DFT results

Compound & System & Method & Remark & Result \\
\hline
M-phase (P21/c) Hf0.5Zr0.5O2 (001) film with 6 layers of metal ions and vacuum on both sides & clean surfaces, Hf and Zr occupying alternate lattice planes & r2SCAN+rVV10 & not checked against measurements & average M–O_2c bond length at the higher-vacuum-level surface 2.03 Å; mean Bader charge on O atoms coordinated to 2 cations on the higher-vacuum-level face -1.28 e; average M–O_3c bond length at the higher-vacuum-level surface 2.06 Å; mean Bader charge on O atoms coordinated to 3 cations on the higher-vacuum-level face -1.28 e; average M–O_4c bond length at the higher-vacuum-level surface 2.24 Å; mean Bader charge on O atoms coordinated to 4 cations on the higher-vacuum-level face -1.37 e \\
free-standing α-Al2O3(11-20) thin film (corundum, R-3c, 2 cation layers) & pristine surface, indexed using lattice parameters 4.8, 4.8 and 13.0 Å & r2SCAN+rVV10 & not checked against measurements; it may have no barrier to the lower form; only metastable & avg. bond length of surface O (CN = 2) 1.72 Å; mean Bader charge of 2-coordinate oxygen at the surface -1.62 e; avg. bond length of surface O (CN = 3) 1.84 Å; mean Bader charge of 3-coordinate oxygen at the surface -1.65 e; avg. bond length of surface O (CN = 4) 1.94 Å; mean Bader charge of 4-coordinate oxygen at the surface -1.69 e \\
free-standing (001) slab of tetragonal (P42/nmc) ZrO2 with 6 cation layers & surface cell repeated 2 by 1, nothing adsorbed, indexed using cell edges of 3.6, 3.6 and 5.2 Å & r2SCAN+rVV10 & not checked against measurements & avg. bond length of surface O (CN = 2) 2.03 Å; mean Bader charge of 2-coordinate oxygen at the surface -1.27 e; avg. bond length of surface O (CN = 4) 2.25 Å; mean Bader charge of 4-coordinate oxygen at the surface -1.34 e \\
substrate-free HfO2 film with a thickness of 5 cation layers, cut parallel to the (111) plane of the polar Pca21 crystal & polar direction c, surface excess of 1 O per 45 Å² on each side, as peroxo species & r2SCAN+rVV10 & not checked against measurements & mean cation–O bond length for 2-coordinate O on the negatively polarized surface 1.98 Å; average Bader charge of O bonded to 2 cations at the negative polar face -1.25 e; mean cation–O bond length for 3-coordinate O on the negatively polarized surface 2.13 Å; average Bader charge of O bonded to 3 cations at the negative polar face -1.32 e; mean cation–O bond length for 4-coordinate O on the negatively polarized surface 2.18 Å; average Bader charge of O bonded to 4 cations at the negative polar face -1.33 e \\